First-principles data

Within DFT (r2SCAN), monoclinic La₅AsP₃Sb (space group Cm) (remark: doubtful: it includes the strain energy of another functional's geometry) is found to have a mixing energy relative to La₅P₄Sb and La₅As₄Sb in the C2/m structure of 1.905 meV atom⁻¹.